DFT results

| Formula | Symmetry | Case | Theory | Remark | Result |
|---|---|---|---|---|---|
| InGa2N3 | I-4m2 | neutral In vacancy, 30-atom cell | HSE06@PBE | - | calculated E_LUMO − E_HOMO 0.492 eV; net μ_spin per cell 3 Bohr magnetons; highest spin moment of any atom 0.220 Bohr magnetons |
| zirconium tin sulfide ZrSnS4 | P3m1 | Sb_S center (site 4 of 4), 1 in 16 | DFT-LDA | doubtful: the moment doesn't fit the electron count, so bands are partly filled on this k-mesh | calculated E_LUMO − E_HOMO 0.000 eV |